* gaseous IrF2Cl⁺, quartet, cation of: chlorodifluoroiridium: ωB97M-V//ωB97X-D3(BJ) (remark: a ground state's spin is unsure) E_elec(S = 1/2) − E_elec(S = 3/2) 0.07 eV
* gaseous Ir(EtCp)⁻, quartet, anion of: (ethylcyclopentadienyl)iridium: PBE0-D3(BJ)//ωB97X-D3(BJ) E_elec(S = 1/2) − E_elec(S = 3/2) 0.50 eV
* gaseous RuCl3(OH)⁻, quartet, anion of: trichloro(hydroxo)ruthenium: PBE0-D3(BJ)//ωB97X-D3(BJ) E_elec(S = 1/2) − E_elec(S = 3/2) 0.54 eV
* gaseous FeF(CO)3, name: tricarbonylfluoroiron: B2GP-PLYP-D3(BJ)//ωB97X-D3(BJ) (remark: a ground state's spin is unsure; spin-contaminated) E_elec(S = 1/2) − E_elec(S = 3/2) 0.43 eV